DFT results

the reaction NH3* → NH2* + H* on Ru(10-15) precovered with 1.2 dmbd per nm², 1.69 nm² cell, dmbd: 2,3-dimethylbutadiene by optB88-vdW//rev-vdW-DF2 (remark: the same calculation in rev-vdW-DF2 missed its lab check on clean surfaces' barriers) => reaction barrier measured from the adsorbed reactant 0.78 eV, activation energy of the reverse reaction from the separately adsorbed products 1.50 eV
reaction LaCl3(thf)(g) + e⁻ → LaCl2(thf)(g) + Cl⁻(g), thf: tetrahydrofuran by ωB97M-V//ωB97X-D3(BJ) (remark: not checked against measurements) => 0 K thermochemical threshold energy 2.12 eV
an N vacancy with added 2 H near the interface of Si3N4 on the polar faces of GaN, 5.1 Å into the amorphous Si3N4 from interface 1, the Ga face, (0001), of GaN against Si3N4 by r²SCAN (remark: one site in one model; includes a wider rearrangement of the stack; the passivant doesn't stay bonded at the defect; not checked against measurements) => binding energy (positive if bound) relative to 2 separate atoms of interstitial H 1.8 Å into the amorphous Si3N4 (Fermi level at mid-gap of GaN) -2.44 eV, binding energy (positive if bound) relative to 2 separate atoms of interstitial H 1.8 Å into the amorphous Si3N4 (Fermi level at the CBM of GaN) -0.80 eV
SiH3CH3* → SiH2CH3* + H* step on NiSi(111) with Ni/Si termination and a dmap precoverage of 1.9 nm⁻², 1.54 nm² cell, dmap: 1-dimethylamino-2-propoxide by optB88-vdW//rev-vdW-DF2 (remark: the same calculation in rev-vdW-DF2 missed its lab check on clean surfaces' barriers; the layer has a lower arrangement that the search missed; the saddle has no imaginary mode on a rigid slab; the barrier may be too low, as DFT didn't follow the whole path; the clean surface's cell may differ in width) => change in transition-state energy from the clean surface, with both energies relative to the gas -0.24 eV